formula; space group; system; theory; surface energy [J/m2]
monoclinic ordered AgGaSe1.5S0.5; C2; (110) surface plane; r²SCAN; 0.37
Fe5Ir3; Cmmm; (010) surface; r²SCAN; 2.47